Calculated properties

## AlN(0001) surface with three F atoms per four surface Al atoms, surface Al atom (bonded to 3 N, and to Cl of the adsorbate; 1.8 Å below the adsorbate-free surface's top heavy atom) beside reacted AlCl3 (split into AlCl2 (on Al and F) and Cl (on Al)), adsorption density 1.00 nm⁻²
HSE06 ΔSCF on r²SCAN+rVV10 geometries results
remark: its lab check passed, but had no case like this; the slab has an unscreened polarization field; the slab's own field lowers the top's lines by roughly 0.55 eV against the substrate's; its calibration, in a metal, may not carry over; other products may be lower
Al 2p3/2 XPS peak position on a binding-energy scale zeroed at the adsorbate-free surface's vacuum level and calibrated with one measured line: 80.40 eV